{"formula": "interstitial hydrogen in amorphous indium gallium oxide (In:Ga = 2:1)", "case": "q = +1, O–H group with O–In = 2.13, 2.29, 2.31 Å and H···O = 1.67 Å to the next O", "xc": "DFT (r2SCAN)", "remark": "a learned potential made the glass; this method's wavenumbers just missed their lab check", "O-H stretching vibration wavenumber without anharmonic correction [cm-1]": 3234, "bond length d(O-H) [Å]": 0.989, "H Bader charge [e]": 0.60}
{"formula": "C in place of one N atom in the top plane of the N-terminated ε-TaN(10-11) surface", "xc": "rev-vdW-DF2", "height h of C above the top atoms of the bare surface [Å]": 0.10, "Δr(C) relative to the lattice site [Å]": 0.10, "C–Ta nearest-neighbour distance [Å]": 2.00, "net Bader charge of C [e]": -1.46, "maximum host-atom displacement Δr_max [Å]": 0.05}
{"formula": "single Ru adatom on the W(110) surface alloy with 25 at.% Pd in the outermost layer", "xc": "r2SCAN+rVV10", "remark": "a lower site may have been missed; the added element's arrangement is assumed", "exchange-reaction energy with a surface atom [eV]": -0.756}
{"formula": "quartz (SiO2)", "sg": "P3221", "case": "Li interstitial (Li_i), charge 0, spin 1/2, about C1 symmetry, nucleus: O with 2 Si at 1.61 to 1.75 Å and 1 Li at 1.86 Å, 1.75 Å from the atom with the most spin", "xc": "hybrid DFT (HSE06)", "remark": "this charge is never the stable one; its structure isn't quite that of the measured centre", "p-orbital spin population in the atom's PAW sphere [electrons]": 0.003}
{"formula": "CH3C(CH2)NH2_ad → CH2C(CH2)NH2_ad + H_ad on δ-Ni2Si (100) (Ni-terminated, axes b < a < c)", "xc": "harmonic transition-state theory on RPBE//rev-vdW-DF2", "log10(k_f/s⁻¹) at 200 °C": 5.0, "log10(k_f/s⁻¹) at 300 °C": 6.5, "log10(k_f/s⁻¹) at 400 °C": 7.5, "common logarithm of the rate constant of the back reaction in s⁻¹ per site, at 300 °C and unit coverages": 8.2, "log10 of the probability of reaction per surface impingement from the gas at 300 °C": -5.2}
{"formula": "yttrium silicide YSi", "sg": "Cmcm", "case": "random vacancies on the Si sublattice, concentration 12% on the silicon sublattice, 6.2 per 100 sites overall", "xc": "DFT-PBEsol", "remark": "run without spin, though such a defect may be magnetic", "electronic density of states at the Fermi energy, N(E_F) [states/(eV atom)]": 0.69}
{"formula": "gaseous AlEtCl", "case": "name: chloro(ethyl)aluminium", "xc": "CCSD(T)//ωB97X-D3(BJ)", "remark": "not checked against measurements", "IE_v [eV]": 7.63, "VEA [eV]": 1.20, "adiabatic electron affinity (AEA) [eV]": 1.62, "vertical detachment energy of the anion [eV]": 1.95}
{"formula": "alpha-Al2O3", "case": "Ge atom occupying an Al lattice site (Ge_Al), charge 0, spin 1/2, about C3 symmetry, nucleus: Al with 6 O at 1.84 to 1.98 Å, 2.85 Å from the atom with the most spin, mean of 3 alike", "xc": "DD-PBE0 on HSE06 geometries", "remark": "this charge is never the stable one", "quadrupole coupling constant C_Q(²⁷Al) [MHz]": 1.97, "site spin magnetisation (Voronoi-cell integration) [electrons]": -0.002}